| Crystal | Space group | System | Functional | Result |
|---|---|---|---|---|
| Hf3TiS8 | P-3m1 | - | r²SCAN+rVV10 | volume 21.6 Å³ per atom |
| VLiI2F | C2/m | using the VCuI2F cell parameters | DFT (LDA) | calculated band gap 0.19 eV |